Simulation summary

Calculations on Ga₃In₃Sr₂Zn₂ (C2, monoclinic) with PET-OMat-S (machine-learned potential) yield a bulk modulus of 37 GPa.

Calculations on the (10-10) surface of Au3Cu2Zn3 (P-62m) (18.1 Å film) with r2SCAN+SOC yield a density of states within about 0.2 eV of the Fermi level of 0.309 states/eV per atom.

With mTASK, we obtain for Cd substituting for Li (site 2 of 2) in Li2ScRhO4 (P2/m) (1 in 8) a net spin moment of the cell of 1 μB and a largest spin moment on one atom of 0.218 μB.

Calculations on a (10-11) slab of Bi₂PSn₄ (R-3m, rhombohedral) (3.7 Å thick film) with HSE06 yield a computed band gap of 0.0 eV.

With HSE06, we obtain for a silver-for-platinum substitution (AgPt) (next to 6 Te) in Pt₂Te₃ (C2/m, monoclinic) (1 of 12 replaced) a density of states within about 0.4 eV of the Fermi level of 0.320 states/eV per atom.

Calculations on a (110) slab of Ca₂O₈Ti₃ (C2/m, monoclinic) (5.2 Å thick film) with r²SCAN yield a surface energy of 1.0 J/m².

With PBEsol, we obtain for a (110) slab of CHf₃N₄Zr₂ (I4/mmm, tetragonal) (6.8 Å thick film) a mean distance to the nearest neighbour of 2.200 Å, a distance between the film's outermost nuclei of 4.701 Å and a shortest distance between two atoms of 2.114 Å.

With r2SCAN+D3(BJ)-ATM, we obtain for an arsenic-for-oxygen substitution (AsO) (site 2 of 2) in beta-BeH₂O₂ (1 of 16 replaced) (remark: doubtful: the result may have an error that comes from the set-up or the analysis) a largest spin moment on one atom of 0.093 μB.

Calculations on Pt₈Se₇Te (R3m, rhombohedral) with vdW-DF-cx yield a density of states within about 0.4 eV of the Fermi level of 0.498 states/eV per atom.

Calculations on Li substituting for Mo in TaMoN (P4/nmm) (1 in 8) with LDA yield a density of states within about 0.4 eV of the Fermi level of 0.363 states/eV per atom.

Calculations on a (010) slab of Co₅Cr (Amm2, orthorhombic) (6.1 Å thick film) with MACE-MPA-0 (machine-learned potential) yield a surface energy of 2.7 J/m².

Calculations on AuBi₆Ni₂Pt (Pm, monoclinic) with MACE-MPA-0 (machine-learned potential) yield a formation energy of -0.1 eV per atom.

With PBEsol, we obtain for a calcium-for-gallium substitution (CaGa) in Ga₂S₂Te (I4₁md, tetragonal) (with 25% calcium) a net spin moment of the cell of 1 μB and a largest spin moment on one atom of 0.284 μB.

With LDA, we obtain for a (100) slab of Cu₃NiPt₂ (C2/m, monoclinic) (15.6 Å thick film) a density of states within about 0.2 eV of the Fermi level of 0.704 states/eV per atom.

Calculations on a (10-10)-oriented film of GeIn₂La₃ (thickness ≈ 9 Å, indices referred to the ordered cell) with PBEsol yield a work function of 3.1 eV.

With HSE06, we obtain for a neutral H interstitial in In2AlN2As (P3m1) (24-atom cell, from the pure elements) (remark: doubtful: it includes the strain energy of another functional's geometry) a formation energy of 0.6 eV.

Calculations on AgKO₂ (Cmcm, orthorhombic) with r²SCAN yield a formation energy of -0.8 eV per atom.

Calculations on a (110) slab of FeF₂ (ferrous fluoride) (C2/m, monoclinic) (3.7 Å thick film) with PBEsol (remark: not the ground state) yield an ionization potential of 5.0 eV.

With GW (G0W0 from r2SCAN), we obtain for cation-ordered rock-salt lithium orthoniobate a computed widest gap near the Fermi level of 6.179 eV and a computed gap between filled and empty levels of 6.179 eV.

With HSE06, we obtain for a (100) slab of AcOPZn (P4/nmm, tetragonal) (6.1 Å thick film) a mean distance to the nearest neighbour of 2.367 Å, a distance between the film's outermost nuclei of 4.271 Å and a shortest distance between two atoms of 2.325 Å.

With PBEsol, we obtain for a (110) slab of MgTe₂Zn (I-42d, tetragonal) (11.1 Å thick film) an electron affinity of 3.4 eV.

Calculations on Nb₆Ta (I4/mmm, tetragonal) with PBEsol yield a bulk modulus of 186 GPa.

Calculations on Na substituting for Ca in SrCaGaSi (Amm2) (1 in 7) with r2SCAN+SOC yield a density of states within about 0.4 eV of the Fermi level of 0.364 states/eV per atom.

Calculations on a (11-20) slab of GaIn₃Te₄ (R-3m, rhombohedral) (10.7 Å thick film) with PBEsol yield a density of states within about 0.2 eV of the Fermi level of 0.214 states/eV per atom.